DFT results

According to the study of doping limits (r2SCAN, against HSE06's band edges), Ca4HfN4 [P-1] has a n-type doping limit below the conduction-band bottom of -0.55 eV, a p-type doping limit above the valence-band top of 0.69 eV and a lower doping limit of -0.55 eV.

At the the study of doping limits (r2SCAN, against HSE06's band edges) level, Al10Sn2O19 [Cmc2_1] shows a n-type doping limit below the conduction-band bottom of 2.05 eV and a p-type doping limit above the valence-band top of 1.65 eV.

According to the study of doping limits (r2SCAN, against HSE06's band edges), Ga2TeS2 [I4_1md] has a n-type doping limit below the conduction-band bottom of 0.43 eV and a p-type doping limit above the valence-band top of 0.07 eV.

According to the study of doping limits (r2SCAN+rVV10, against HSE06's band edges), MgZn3Te4 [P-43m] has a n-type doping limit below the conduction-band bottom of 0.38 eV and a p-type doping limit above the valence-band top of -0.28 eV.